NaBeN [P4/nmm, No. 129], temperature: 300, carriers: electrons, doping: 19
functional: r2SCAN
Fröhlich scattering rate for electrons in the pristine material at 300 K: 26.4 per ps
AMSET input high-frequency relative permittivity: 4.1